Q: What does harmonic transition-state theory on RPBE//rev-vdW-DF2 give for the reaction Si(CH3)3(N(CH3)2)* → Si(CH3)2(N(CH3)2)* + CH3* on Mo(110)?
A: The common logarithm of the rate constant of the back reaction in s⁻¹ per site, at 300 °C and unit coverages is -4.1 and the log₁₀ of the surface reaction probability per collision from the gas phase at 300 °C is -18.3.